HfNb3O8 in C222 by LAK (remark: doubtful: it includes the strain energy of another functional's geometry) -> E_form -2.87 eV atom⁻¹
ordered WS1.25Se0.75 in Cm, no. 8, ordered Cm structure with 55% unlike-atom pairs by PBE+D3(BJ) -> E_form -0.80 eV atom⁻¹
AlB5P6 in P-62m, no. 189 by PBE+D3(BJ) -> E_form 0.12 eV atom⁻¹
AgCu2Sn in Pmmn, no. 59 by PBE (remark: doubtful: it includes the strain energy of another functional's geometry) -> E_form 0.05 eV atom⁻¹